Computed values

HfMoO₄(110) slab (No. 141), 3.5 Å film | HSE06 | maximum site-projected spin moment: 1.256 μ_B